First-principles data

ordered Sc2AsSe0.5S0.5 in P2/m by HSE06 hybrid DFT → near-Fermi-level density of states (DOS, window half-width ≈ 0.4 eV) 0.314 states/eV per atom
N5NbTi2Zr2 in R3m, neutral antisite Nb on the Zr sublattice (Nb_{Zr}) (site 2 of 2), 40 atoms per supercell by mBEEF (remark: doubtful: the cells may differ in a second way, such as a distortion that only some of them made, so their differences needn't come from the stated change) → near-Fermi-level density of states (DOS, window half-width ≈ 0.4 eV) 0.379 states/eV per atom